harmonic transition-state theory on RPBE//rev-vdW-DF2 gives the reaction N2H4* → NH2NH* + H* on Mo(321) precovered with 1.2 C6H6 per nm² (1.67 nm² cell) a decadic logarithm of the forward rate coefficient in s⁻¹ at 200 °C of 8.5, a decadic logarithm of the forward rate coefficient in s⁻¹ at 300 °C of 9.3, a decadic logarithm of the forward rate coefficient in s⁻¹ at 400 °C of 9.8 and a base-10 logarithm of the per-site reverse rate constant in s⁻¹ at 300 °C and unit coverages of -1.8.
harmonic transition-state theory on rev-vdW-DF2 predicts that the reaction Rh(EtCp)(cod)* → Rh(EtCp)* + cod* on Rh(111) precovered with 5.7 CO per nm² (1.57 nm² cell, cod: 1,5-cyclooctadiene) (remark: this method missed its lab check on clean surfaces' barriers; the barrier may be too high, as the path starts above the reactants' lowest state; DFT didn't follow the whole path; may be too fast, as any rise to the separated fragments isn't counted) has a decadic logarithm of the forward rate coefficient in s⁻¹ at 200 °C of -7.9, a decadic logarithm of the forward rate coefficient in s⁻¹ at 300 °C of -4.2 and a decadic logarithm of the forward rate coefficient in s⁻¹ at 400 °C of -1.6.
harmonic transition-state theory on r²SCAN+rVV10//rev-vdW-DF2 gives CH3CH2OH* dissociation into CH2CH2OH* + H* on the Ir(111) surface at an acac coverage of 3.1 nm⁻² (1.61 nm² cell, acac: acetylacetonate) (remark: the same calculation in rev-vdW-DF2 missed its lab check on clean surfaces' barriers; the layer has a lower arrangement that the search missed; the layer rearranges into a higher form than its reference, and a lower one may exist; the search may have missed a lower arrangement of the layer) a decadic logarithm of the forward rate coefficient in s⁻¹ at 200 °C of 1.8, a decadic logarithm of the forward rate coefficient in s⁻¹ at 300 °C of 3.6, a decadic logarithm of the forward rate coefficient in s⁻¹ at 400 °C of 4.9 and a log10 of the reactive uptake coefficient at 300 °C, excluding site blocking by the layer of -8.6.
harmonic transition-state theory on r²SCAN+rVV10//rev-vdW-DF2 predicts that breakdown of CH3OH* into CH3* and OH* on an Ru(0001) surface carrying a preadsorbed Cl layer of 5.9 atoms per nm² (slab cell with a surface area of 1.02 nm²) (remark: the same calculation in rev-vdW-DF2 missed its lab check on clean surfaces' barriers) has a decadic logarithm of the forward rate coefficient in s⁻¹ at 200 °C of -9.1, a decadic logarithm of the forward rate coefficient in s⁻¹ at 300 °C of -5.2, a decadic logarithm of the forward rate coefficient in s⁻¹ at 400 °C of -2.4, a base-10 logarithm of the per-site reverse rate constant in s⁻¹ at 300 °C and unit coverages of -6.1 and a log10 of the reactive uptake coefficient at 300 °C, excluding site blocking by the layer of -13.1.